Computed values

Compound & System & Functional & Remark & Result \\
\hline
gas-phase reaction Si(CH3)3(OC(CF3)(CHC(CF3)(O))) → Si(CH3)3(OC(CF3)(CHCO)) + CF3 & - & ωB97M-V//PBE0-D3(BJ) & not checked against measurements & reaction enthalpy at 298 K 346.2 kJ/mol \\
gas-phase abstraction reaction of H atoms with MoO$_2$Br$_2$ to give MoO$_2$Br and HBr & - & r2SCAN-D4//ωB97X-D3(BJ) & the same calculation in ωB97M-V missed its lab check on transition metals' reaction enthalpies & reaction enthalpy at 298 K 5.9 kJ/mol \\
the gas-phase oxidative addition Pt(CH3)2 + HCl → PtH(CH3)2Cl & - & CCSD(T)//ωB97X-D3(BJ) & the same calculation in ωB97M-V missed its lab check on transition metals' reaction enthalpies & reaction enthalpy at 298 K -99.9 kJ/mol \\
gas-phase reaction CH3CH2OH + cyclo[OSiH2OSiH2OSiH2OSiH2] → CH3CH2OSiH2OSiH2OSiH2OSiH2OH & second reactant: a molecular model of a siloxane ring of four Si; surface modeled: silica & ωB97M-V//ωB97X-D3(BJ) & not checked against measurements & reaction enthalpy at 298 K -18.9 kJ/mol; Gibbs energy of reaction at 100 °C and 1 bar 39.7 kJ/mol; Gibbs energy of reaction at 200 °C and 1 bar 56.2 kJ/mol; Gibbs energy of reaction at 300 °C and 1 bar 72.7 kJ/mol; Gibbs energy of reaction at 400 °C and 1 bar 89.0 kJ/mol \\